According to RPBE on r²SCAN geometries, substitutional Si on the Ir site in amorphous Ir45Ta55 (mean over sites) (remark: the same calculation in r2SCAN missed its lab check; a learned potential made the glass; only 1 site gave a value; sites were chosen for an easy hop of the host's atom) has a vacancy-hop activation energy relative to Ir self-diffusion (migration barrier difference minus binding energy) of -0.39 eV.